First-principles data

The etch step (*Ge)(*Si)(*SiH)Ge(OH) + H2O(g) → (*Ge)(*SiH)Ge(OH)2 + *SiH (H2O breaking the Ge-Si back bond) on dimerized Si₀.₅Ge₀.₅(100)-(2×1) with all dimer atoms singly capped by hydrogen (initial Ge coordination: O 1.81, Si 2.40, Si 2.48, Ge 2.45 Å, 2.40 Å bond broken, cell area 1.22 nm²) was studied in r2SCAN+rVV10 (remark: one random arrangement of the alloy), where its Ge-O distance at the transition state (a bond that the reaction forms) equals 1.96 Å, its Si-H distance at the transition state (a bond that the reaction forms) equals 1.88 Å, its O-H distance at the transition state (a bond that the reaction breaks) equals 1.15 Å, its Ge-Si distance at the transition state (a bond that the reaction breaks) equals 3.36 Å and its lower bound on the transition state's imaginary frequency equals 592 cm-1.